Calculations on a (01-12)-oriented rhombohedral MgCr2O7 surface in R-3m, #166 (ISPIN = 1) with DFT-r2SCAN yield a surface energy of 0.2 J/m².